Calculated properties

Task: estimate the diffusion Monte Carlo on cohesion (with LDA's fixed nodes, against r2SCAN) result for zincblende BeTe.
Answer: cohesive energy correction ΔE_coh from diffusion quantum Monte Carlo -0.09 eV per atom

Q: What does diffusion Monte Carlo on cohesion (with LDA's fixed nodes, against r2SCAN) give for CaBeC (space group Pnma, No. 62)?
A: The cohesive energy correction ΔE_coh from diffusion quantum Monte Carlo is -0.36 eV per atom.

Task: estimate the diffusion Monte Carlo on cohesion (with LDA's fixed nodes, against r2SCAN+rVV10) result for Na3LaI3Br3 (space group R3).
Answer: cohesive energy correction ΔE_coh from diffusion quantum Monte Carlo -0.04 eV per atom

Task: estimate the diffusion Monte Carlo on cohesion (with LDA's fixed nodes, against r2SCAN+rVV10) result for SbSeI (space group P3m1, No. 156).
Answer: cohesive energy correction ΔE_coh from diffusion quantum Monte Carlo -0.23 eV per atom

Q: What does diffusion Monte Carlo on cohesion (with LDA's fixed nodes, against r2SCAN+rVV10) give for SeO2 (space group Ama2)?
A: The cohesive energy correction ΔE_coh from diffusion quantum Monte Carlo is -0.23 eV per atom.

Task: estimate the diffusion Monte Carlo on cohesion (with LDA's fixed nodes, against r2SCAN+rVV10) result for (PCl₄)(ICl₂) (space group P4̄2₁m, No. 113).
Answer: cohesive energy correction ΔE_coh from diffusion quantum Monte Carlo -0.19 eV per atom

Q: What does diffusion Monte Carlo on cohesion (with LDA's fixed nodes, against r2SCAN) give for YZrO₂N (space group P6₃cm, No. 185)?
A: The cohesive energy correction ΔE_coh from diffusion quantum Monte Carlo is 0.16 eV per atom.

Q: What does diffusion Monte Carlo on cohesion (with LDA's fixed nodes, against PBE) give for BaBePH (space group P3m1)?
A: The cohesive energy correction ΔE_coh from diffusion quantum Monte Carlo is -0.07 eV per atom.

Task: estimate the diffusion Monte Carlo on cohesion (with LDA's fixed nodes, against r2SCAN+rVV10) result for Zr2CO2 (space group P-3m1).
Answer: cohesive energy correction ΔE_coh from diffusion quantum Monte Carlo -0.01 eV per atom

Task: estimate the diffusion Monte Carlo on cohesion (with LDA's fixed nodes, against r2SCAN+rVV10) result for alpha-BeI2 (space group Ibam).
Answer: cohesive energy correction ΔE_coh from diffusion quantum Monte Carlo -0.16 eV per atom

Q: What does diffusion Monte Carlo on cohesion (with LDA's fixed nodes, against r2SCAN) give for SiSe2 (space group Ibam)?
A: The cohesive energy correction ΔE_coh from diffusion quantum Monte Carlo is 0.02 eV per atom.

Task: estimate the diffusion Monte Carlo on cohesion (with LDA's fixed nodes, against r2SCAN) result for Be₃As₂ (space group I4̄2d, No. 122).
Answer: cohesive energy correction ΔE_coh from diffusion quantum Monte Carlo -0.29 eV per atom

Q: What does diffusion Monte Carlo on cohesion (with LDA's fixed nodes, against r2SCAN) give for Mg₅I₂O₁₂ (space group R3̄, No. 148)?
A: The cohesive energy correction ΔE_coh from diffusion quantum Monte Carlo is -0.12 eV per atom.

Task: estimate the diffusion Monte Carlo on cohesion (with LDA's fixed nodes, against r2SCAN) result for RbP₃O₈ (space group P3̄, No. 147).
Answer: cohesive energy correction ΔE_coh from diffusion quantum Monte Carlo -0.03 eV per atom

Q: What does diffusion Monte Carlo on cohesion (with LDA's fixed nodes, against r2SCAN) give for CaCdF₄ (space group P4/mmm, No. 123)?
A: The cohesive energy correction ΔE_coh from diffusion quantum Monte Carlo is 0.01 eV per atom.

Task: estimate the diffusion Monte Carlo on cohesion (with LDA's fixed nodes, against r2SCAN) result for MgBe5P4 (space group P21/c).
Answer: cohesive energy correction ΔE_coh from diffusion quantum Monte Carlo -0.28 eV per atom

Q: What does diffusion Monte Carlo on cohesion (with LDA's fixed nodes, against r2SCAN+rVV10) give for NaSbBr6 (space group R-3)?
A: The cohesive energy correction ΔE_coh from diffusion quantum Monte Carlo is -0.07 eV per atom.

Q: What does diffusion Monte Carlo on cohesion (with LDA's fixed nodes, against r2SCAN) give for Rb₂SF₆ (space group Pc, No. 7)?
A: The cohesive energy correction ΔE_coh from diffusion quantum Monte Carlo is -0.15 eV per atom.

Q: What does diffusion Monte Carlo on cohesion (with LDA's fixed nodes, against r2SCAN+rVV10) give for Ca(H₂PO₄)₂·H₂O (space group P1̄, No. 2)?
A: The cohesive energy correction ΔE_coh from diffusion quantum Monte Carlo is -0.10 eV per atom.

Task: estimate the diffusion Monte Carlo on cohesion (with LDA's fixed nodes, against r2SCAN+rVV10) result for 1T-Sc₂CCl₂.
Answer: cohesive energy correction ΔE_coh from diffusion quantum Monte Carlo -0.35 eV per atom

Task: estimate the diffusion Monte Carlo on cohesion (with LDA's fixed nodes, against r2SCAN) result for Be₄SiN₄ (space group Pmm2, No. 25).
Answer: cohesive energy correction ΔE_coh from diffusion quantum Monte Carlo -0.16 eV per atom

Q: What does diffusion Monte Carlo on cohesion (with LDA's fixed nodes, against r2SCAN) give for Sc₂O₂S (space group P3̄m1, No. 164)?
A: The cohesive energy correction ΔE_coh from diffusion quantum Monte Carlo is -0.08 eV per atom.

Q: What does diffusion Monte Carlo on cohesion (with LDA's fixed nodes, against r2SCAN) give for KIO₄ (space group P2/c, No. 13)?
A: The cohesive energy correction ΔE_coh from diffusion quantum Monte Carlo is -0.14 eV per atom.

Q: What does diffusion Monte Carlo on cohesion (with LDA's fixed nodes, against r2SCAN) give for paratellurite (TeO₂)?
A: The cohesive energy correction ΔE_coh from diffusion quantum Monte Carlo is -0.20 eV per atom.